Simulation summary

When gaseous OtBu (name: tert-butoxyl radical) is calculated with r2SCAN-D4//ωB97X-D3(BJ) (remark: this method's mean absolute error is over its lab check's limit), the electron affinity (adiabatic) is 1.71 eV.
We ran B2GP-PLYP-D3(BJ)//ωB97X-D3(BJ) on gaseous SiCp (name: (cyclopentadienyl)silicon) (remark: not checked against measurements; a ground state's spin is unsure) and found that its electron affinity (adiabatic, anion rearranged) is 0.59 eV and its VDE of the anion after isomerisation is 1.44 eV.